Task: estimate the DFT-r2SCAN result for Cs3NaAu2Sb2 (space group Pm, monoclinic).
Answer: E_form -0.58 eV atom⁻¹

Q: What does MACE-MPA-0 (machine-learned potential) give for PbZn4S5 (space group I4/mmm, tetragonal)?
A: The E_form is -0.40 eV atom⁻¹.